crystal	space group	system	functional	result
CuLiP$_2$N$_4$	I-4	gap: HSE06, wavelength: 589, thickness: 500	r2SCAN with independent particles and HSE06's gap	difference in optical absorption threshold between polarizations 0.09 eV; absorption coefficient at 589 nm 0.00 per μm; theoretical maximum solar cell efficiency for a film 500 nm thick 0.0 %; ε$_∞$ (IPA) 4.58; V$_d$ 35.1
β-ZnB4O7	-	gap: G0W0, wavelength: 193, thickness: 500	r2SCAN with independent particles and G0W0's gap	difference in optical absorption threshold between polarizations 0.32 eV; absorption coefficient at 193 nm 0.00 per μm; theoretical maximum solar cell efficiency for a film 500 nm thick 0.0 %; ε$_∞$ (IPA) 2.82; V$_d$ 124.5
cesium potassium yttrium hydride (Cs$_2$KYH$_6$)	Fm-3m	gap: HSE06, wavelength: 589, thickness: 500	r2SCAN with independent particles and HSE06's gap	difference in optical absorption threshold between polarizations 0.00 eV; absorption coefficient at 589 nm 0.00 per μm; theoretical maximum solar cell efficiency for a film 500 nm thick 0.1 %; ε$_∞$ (IPA) 2.87; V$_d$ 18.3
PdGe$_{11}$O$_{24}$	C2	gap: own, wavelength: 589, thickness: 500	r2SCAN with independent particles and r2SCANh's gap	difference in optical absorption threshold between polarizations 0.04 eV; absorption coefficient at 589 nm 0.00 per μm; theoretical maximum solar cell efficiency for a film 500 nm thick 1.8 %; ε$_∞$ (IPA) 4.28; V$_d$ 23.6
potassium scandium iridium oxide (K$_{15}$Sc$_7$Ir$_8$O$_{30}$)	C2/m	gap: HSE06, wavelength: 589, thickness: 500	r2SCAN with independent particles and HSE06's gap	difference in optical absorption threshold between polarizations 0.58 eV; absorption coefficient at 589 nm 0.00 per μm; theoretical maximum solar cell efficiency for a film 500 nm thick 0.6 %; ε$_∞$ (IPA) 4.26; V$_d$ 26.7
AlMg$_2$CaSrLiN$_4$	P2/m	gap: HSE06, wavelength: 589, thickness: 500	r2SCAN with independent particles and HSE06's gap	difference in optical absorption threshold between polarizations 0.27 eV; absorption coefficient at 589 nm 0.00 per μm; theoretical maximum solar cell efficiency for a film 500 nm thick 1.0 %; ε$_∞$ (IPA) 4.71; V$_d$ 17.2
CsGa$_4$O$_4$H$_3$F$_8$	Cm	gap: G0W0, wavelength: 589, thickness: 500	r2SCAN with independent particles and G0W0's gap	difference in optical absorption threshold between polarizations 0.95 eV; absorption coefficient at 589 nm 0.00 per μm; theoretical maximum solar cell efficiency for a film 500 nm thick 0.0 %; ε$_∞$ (IPA) 2.10; V$_d$ 99.0
NbZrSrBaO$_6$	R-3	gap: HSE06, wavelength: 589, thickness: 500	r2SCAN with independent particles and HSE06's gap	difference in optical absorption threshold between polarizations 0.01 eV; absorption coefficient at 589 nm 0.00 per μm; theoretical maximum solar cell efficiency for a film 500 nm thick 13.0 %; ε$_∞$ (IPA) 5.07
Sn$_7$HfMg$_7$GeF$_{48}$	R3	gap: HSE06, wavelength: 589, thickness: 500	r2SCAN with independent particles and HSE06's gap	difference in optical absorption threshold between polarizations 0.01 eV; absorption coefficient at 589 nm 0.00 per μm; theoretical maximum solar cell efficiency for a film 500 nm thick 0.0 %; ε$_∞$ (IPA) 2.11; V$_d$ 55.0
hafnium tin oxide (HfSn$_3$O$_8$)	Pmmm	gap: HSE06, wavelength: 589, thickness: 500	r2SCAN with independent particles and HSE06's gap	difference in optical absorption threshold between polarizations 0.52 eV; absorption coefficient at 589 nm 0.00 per μm; theoretical maximum solar cell efficiency for a film 500 nm thick 0.2 %; ε$_∞$ (IPA) 3.83; V$_d$ 35.0
ZnNdAsO	P4/nmm	gap: HSE06, wavelength: 589, thickness: 500	r2SCAN with independent particles and HSE06's gap	difference in optical absorption threshold between polarizations 0.37 eV; absorption coefficient at 589 nm 0.05 per μm; theoretical maximum solar cell efficiency for a film 500 nm thick 4.6 %; ε$_∞$ (IPA) 8.69
lithium barium copper phosphide (Li$_3$Ba$_4$CuP$_4$)	P6$_3$/mmc	gap: HSE06, wavelength: 589, thickness: 500	r2SCAN+rVV10 with independent particles and HSE06's gap	difference in optical absorption threshold between polarizations 0.26 eV; absorption coefficient at 589 nm 8.86 per μm; theoretical maximum solar cell efficiency for a film 500 nm thick 21.8 %; ε$_∞$ (IPA) 8.04